DFT results

crystal  symmetry  system  functional  remark  result  expt.
hexagonal InTaS2  P-6m2, #187  uniaxial strain ε = +2.4% along [0001]  PBEsol  doubtful: two programs disagree under PBEsol  intrinsic resistivity at 300 K 36.1 μΩ·cm  -
trigonal PbCd5Se4Te2  P3m1, #156  -  r²SCAN-L  -  average volume per atom 32.9 Å3/atom  -
tetragonal GaZnHfSc  P4mm, #99  -  PBEsol  -  calculated band gap 0.00 eV  -
monoclinic WSrCa2O6  C2/m, #12  -  r²SCAN+D3(BJ)  -  average volume per atom 13.9 Å3/atom  -
WNi3  R-3m  -  HSE12s  -  near-Fermi-level density of states (DOS, window half-width ≈ 0.4 eV) 0.319 states/eV per atom; spin polarisation of the electronic states near the Fermi level -21.40 %; largest single-site spin moment (m_max) 1.389 μ_B  -
trigonal Al2C  P-3m1, #164  -  r²SCAN-L  -  heat of formation -0.09 eV atom⁻¹  -
Rb6OTe2  Fm-3m  -  HSE06  -  calculated direct band gap 2.087 eV; hole effective mass (harmonic mean over directions) 0.709 mₑ  -
tetragonal ZnCuY2As2O2  P-4m2, #115  (110) plane strained biaxially by +2.4%  r2SCAN  -  strain perpendicular to the (110) plane -1.499 %  -
monoclinic LaBa3O4  C2/m, #12  -  HSE06  -  near-Fermi-level density of states (DOS, window half-width ≈ 0.2 eV) 0.213 states/eV per atom; VRH shear modulus G 43.31 GPa; Hill-averaged Young's modulus 110.5 GPa; isotropic Poisson ratio (VRH) 0.276; polycrystalline longitudinal elastic wave velocity v_l 4.659 km s⁻¹; S-wave velocity of the polycrystalline material 2.592 km s⁻¹  -
tetragonal PdPtNb2  P4/mmm, #123  -  HSE06  -  near-Fermi-level density of states (DOS, window half-width ≈ 0.2 eV) 0.496 states/eV per atom; VRH shear modulus G 100.5 GPa; Hill-averaged Young's modulus 263.4 GPa; elastic stiffness c11 296.4 GPa; elastic stiffness c12 232.2 GPa; elastic stiffness c13 159.0 GPa  -
tetragonal GaCuMg4  I422, #97  -  PET-OMat-S (machine-learned potential)  -  softest optical mode frequency at q = 0 (negative if unstable) 118.1 1/cm  -
cubic lead(II) fluoride  -  -  PBEsol  -  VRH shear modulus G 24.15 GPa; Hill-averaged Young's modulus 65.60 GPa; elastic stiffness c11 113.1 GPa; elastic stiffness c12 59.37 GPa; elastic stiffness c44 22.48 GPa  shear modulus = 22.97 GPa (fluorite, single crystal, 300 K, Hill average of single-crystal constants, ultrasonic pulse), Young's modulus = 60.6 GPa (β), C11 = 88.8 GPa (cubic, single crystal, 300 K), C12 = 46 GPa (cubic), C44 = 24.54 GPa (cubic, single crystal, 300 K)
orthorhombic digallium triselenide  Pnma, #62  -  rev-vdW-DF2  -  calculated direct band gap 0.890 eV  Ga2Se3 (α, sphalerite, F-43m): smallest direct gap = 2.1 eV
tetragonal PtCaN  P4_2/mmc, #131  (110) plane strained biaxially by +1.5%  PBEsol  -  average volume per atom 16.7 Å3/atom  -
rhombohedral Al2Ga3In3Sb8  R3m, #160  -  r2SCAN  -  softest optical mode frequency at q = 0 (negative if unstable) 21.59 1/cm; Tr(κ_L)/3 at 300 K 11.77 W/m-K; lattice thermal conductivity perpendicular to the c axis at 300 K 13.73 W/m-K; c-axis lattice thermal conductivity at 300 K 7.835 W/m-K; lattice thermal conductivity (κ_xx + κ_yy + κ_zz)/3 at 300 K with one isotope per element 11.91 W/m-K  -
SrBi2ZrO6  R3  at 6 GPa  PBEsol  -  softest optical mode frequency at q = 0 (negative if unstable) 97.88 1/cm; ε_∞ (isotropic average) 5.912; isotropically averaged refractive index n(λ → ∞) 2.432; signed birefringence (n_ε − n_ω) -0.108  -
D019 WCo3  P63/mmc  +3% biaxial strain in the (10-10) plane  CHGNet 0.3.0 (machine-learned potential)  without LO-TO splitting  ω_max(Γ) 195 1/cm  -
As2OSeS  P1  -2.4% biaxial strain in the (010) plane, other dimensions held  r2SCAN  -  calculated band gap 0.82 eV  -
MnCoNiSn  F-43m  on the lattice of MnCoNiAl  LDA+SOC  -  near-Fermi-level density of states (DOS, window half-width ≈ 0.2 eV) 0.903 states/eV per atom; largest single-site spin moment (m_max) 2.942 μ_B; max. abs. orbital moment on a single atom 0.030 μ_B  -
monoclinic Zn3Mg2O5  Cm, #8  -  HSE06  -  calculated band gap 3.29 eV  Zn0.6Mg0.4O (alloy, wurtzite, P63mc): optical gap = 4.35 eV (film, 298 K, approximate, excitonic absorption edge, barrier layers, optical transmittance)
rhombohedral SnCu2Ca  R-3m, #166  using the CaPd2Sn cell parameters  HSE06  without LO-TO splitting  ω_max(Γ) 214 1/cm  -
Sn4SSe3  Pmmm  -  PBEsol  -  heat of formation -0.45 eV atom⁻¹  -
rhombohedral MoCu2Br6  R-3, #148  +2.4% biaxial (0001) strain at constant perpendicular cell length  r²SCAN+D3(BJ)  -  softest optical mode frequency at q = 0 (negative if unstable) 42.43 1/cm  -
rhombohedral Y2MgSiO6  R-3, #148  -  LDA  -  average volume per atom 9.9 Å3/atom  -
trigonal Al2Ga4Sb3P3  P3m1, #156  -  PBEsol  -  softest optical mode frequency at q = 0 (negative if unstable) 33.17 1/cm; Tr(κ_L)/3 at 300 K 13.52 W/m-K; lattice thermal conductivity perpendicular to the c axis at 300 K 16.41 W/m-K; lattice thermal conductivity (κ_xx + κ_yy + κ_zz)/3 at 300 K with one isotope per element 13.75 W/m-K  -
orthorhombic Pd2RbK3H4  Amm2, #38  -  HSE06  doubtful: it includes the strain energy of another functional's geometry  formation energy referenced to the I4/mmm phases of Rb2PdH2 and K2PdH2 3.705 meV/atom  -
tetragonal FeNb5  P4/mmm, #123  +1.6% biaxial (001) strain at constant perpendicular cell length  HSE06  -  calculated band gap 0.00 eV  -
rhombohedral AlSc2Y2N5  R3m, #160  uniaxial strain ε = +2% along [1-100]  CAM-B3LYP+SOC  -  calculated direct band gap 4.945 eV; strain energy 3.818 meV/atom; uniaxial tensile stress (negative in compression) 4.935 GPa  -
orthorhombic Nb2ZrC  Cmmm, #65  -  PBEsol  -  average volume per atom 15.9 Å3/atom  -
monoclinic HgCd2Se3  Cc, #9  -  MACE-MPA-0 (machine-learned potential)  -  average volume per atom 30.6 Å3/atom  -
rock-salt lead(II) selenide  Fm-3m, #225  (110) plane strained biaxially by -0.5%  r²SCAN+rVV10  without LO-TO splitting  ω_max(Γ) 52 1/cm  unstrained PbSe (NaCl type, Fm-3m): zone-centre TO phonon = 44 cm⁻¹ (77 K)
LiLa2CuO2S2  P-4m2  +1.6% biaxial strain in the (100) plane  GW (G₀W₀@HSE06)  -  calculated band gap 3.44 eV  -